{"formula": "As₂CoMn₂Rh", "sg": "Pm, No. 6", "xc": "r2SCAN meta-GGA", "largest site-resolved magnetic moment [μ_B]": 3.91, "magnetisation μ_0M [T]": 0.92, "magnitude of the spin polarization at the Fermi level [%]": 17, "magnetic energy difference ΔE = E_other − E_FM (lowest-energy other order) [meV per magnetic atom]": 8}
{"formula": "B₂Fe₅", "sg": "Cmmm, No. 65", "xc": "revTPSS", "largest site-resolved magnetic moment [μ_B]": 2.44, "magnetisation μ_0M [T]": 1.90, "magnitude of the spin polarization at the Fermi level [%]": 2, "magnetic energy difference ΔE = E_other − E_FM (lowest-energy other order) [meV per magnetic atom]": 10}
{"formula": "Cu2MoO5", "sg": "C2/m", "xc": "r2SCAN+U+rVV10", "remark": "the magnetic order is undecided", "largest site-resolved magnetic moment [μ_B]": 0.70, "magnetisation μ_0M [T]": 0.11, "magnetic energy difference ΔE = E_other − E_FM (lowest-energy other order) [meV per magnetic atom]": -6}
{"formula": "AlNbNi", "sg": "Amm2, No. 38", "xc": "r2SCAN meta-GGA", "remark": "the magnetic order is undecided", "largest site-resolved magnetic moment [μ_B]": 0.45, "magnetisation μ_0M [T]": 0.18, "magnitude of the spin polarization at the Fermi level [%]": 0.00, "magnetic energy difference ΔE = E_other − E_FM (lowest-energy other order) [meV per magnetic atom]": 0.0}
{"formula": "Co₃Ge₂Mn", "sg": "P-3m1, No. 164", "xc": "r2SCAN meta-GGA", "largest site-resolved magnetic moment [μ_B]": 3.34, "magnetisation μ_0M [T]": 1.03, "magnitude of the spin polarization at the Fermi level [%]": 48, "magnetic energy difference ΔE = E_other − E_FM (lowest-energy other order) [meV per magnetic atom]": 16.6}
{"formula": "K4CoMo3O12", "sg": "P-1", "xc": "r2SCAN+U", "largest site-resolved magnetic moment [μ_B]": 2.54, "magnetisation μ_0M [T]": 0.00, "magnetic energy difference ΔE = E_other − E_FM (lowest-energy other order) [meV per magnetic atom]": -0.9}
{"formula": "NdFe2Al", "sg": "Pmma", "xc": "r2SCAN meta-GGA", "remark": "4f moments left out; the magnetic order is undecided", "largest site-resolved magnetic moment [μ_B]": 2.54, "magnetisation μ_0M [T]": 0.66, "magnitude of the spin polarization at the Fermi level [%]": 4, "magnetic energy difference ΔE = E_other − E_FM (lowest-energy other order) [meV per magnetic atom]": 1}
{"formula": "MnFeCo2", "sg": "Fm-3m", "xc": "r2SCAN meta-GGA", "largest site-resolved magnetic moment [μ_B]": 3.14, "magnetisation μ_0M [T]": 2.31, "magnitude of the spin polarization at the Fermi level [%]": 29, "magnetic energy difference ΔE = E_other − E_FM (lowest-energy other order) [meV per magnetic atom]": 243}
{"formula": "GaMn₁₂Sn₁₁Zr₂", "sg": "P-6m2, No. 187", "xc": "r2SCAN meta-GGA", "largest site-resolved magnetic moment [μ_B]": 3.65, "magnetisation μ_0M [T]": 0.00, "magnitude of the spin polarization at the Fermi level [%]": 0.00, "magnetic energy difference ΔE = E_other − E_FM (lowest-energy other order) [meV per magnetic atom]": -17}
{"formula": "MnNa₂O₃", "sg": "C2/m, No. 12", "xc": "r2SCAN meta-GGA", "largest site-resolved magnetic moment [μ_B]": 2.55, "magnetisation μ_0M [T]": 0.00, "magnetic energy difference ΔE = E_other − E_FM (lowest-energy other order) [meV per magnetic atom]": -24}
{"formula": "CoFe₂", "sg": "I4/mmm, No. 139", "observed": "CoFe2 (phase not stated): saturation magnetisation 2.43 T (298 K, saturation induction, approximate composition)", "xc": "r2SCAN meta-GGA", "largest site-resolved magnetic moment [μ_B]": 2.94, "magnetisation μ_0M [T]": 2.51, "magnitude of the spin polarization at the Fermi level [%]": 14, "magnetic energy difference ΔE = E_other − E_FM (lowest-energy other order) [meV per magnetic atom]": 279.2}
{"formula": "AgCu₂Mn", "sg": "Fm-3m, No. 225", "xc": "r2SCAN meta-GGA", "largest site-resolved magnetic moment [μ_B]": 4.05, "magnetisation μ_0M [T]": 0.00, "magnitude of the spin polarization at the Fermi level [%]": 0.00, "magnetic energy difference ΔE = E_other − E_FM (lowest-energy other order) [meV per magnetic atom]": -17}